Gd₆As₂P₃Te (C2/m) by PBEsol -> average DOS within approximately ±0.4 eV of the Fermi level 0.621 states/eV per atom, spin polarisation of the electronic states near the Fermi level -64.55 %, shear modulus (VRH average) 52.56 GPa, VRH Young's modulus 129.4 GPa, highest spin moment of any atom 6.965 Bohr magnetons, Poisson's ratio (Voigt–Reuss–Hill average) 0.231
C₁₀H₄Br₂N₄S₄ (P2₁/c), at 3 GPa by rVV10 -> CBM effective mass 1.60 m₀